We ran r2SCAN meta-GGA on Mg2ZrO4 (C2/m) and found that its Mg a-axis RMS displacement at 298 K is 0.071 angstrom, its rms displacement u_rms of Mg along [010] at T = 298 K is 0.071 angstrom, its root-mean-square displacement of magnesium along the c axis at 298 K is 0.076 angstrom, its Zr a-axis RMS displacement at 298 K is 0.077 angstrom, its rms displacement u_rms of Zr along [010] at T = 298 K is 0.061 angstrom and its root-mean-square displacement of zirconium along the c axis at 298 K is 0.067 angstrom.

When Sr4CoTaO8 (Cmmm, no. 65) is calculated with r2SCAN+U, the Sr root mean square displacement (1D RMSD) at 298 K is 0.076 angstrom, the Co root mean square displacement (1D RMSD) at 298 K is 0.052 angstrom, the Ta root mean square displacement (1D RMSD) at 298 K is 0.052 angstrom and the O root mean square displacement (1D RMSD) at 298 K is 0.081 angstrom.

We ran r2SCAN with spin–orbit coupling on holes in Cd2UO5 (C2/c) and found that its thermopower at 600 K for a doping level of 1e+18 cm⁻³ is 745 uV/K, its thermopower at 600 K for a doping level of 1e+19 cm⁻³ is 547 uV/K, its thermopower at 600 K for a doping level of 1e+20 cm⁻³ is 348 uV/K and its thermopower at 600 K for a doping level of 1e+21 cm⁻³ is 149 uV/K.

When InGeAsS (P3m1, no. 156) is calculated with r2SCAN and r2SCAN+rVV10 (remark: signs depend on the cell's orientation), the electro-optic coefficient r33 is -6.52 pm/V, the electro-optic coefficient r51 is -2.44 pm/V, the electro-optic coefficient r13 is -2.34 pm/V and the electro-optic coefficient r22 is -1.59 pm/V.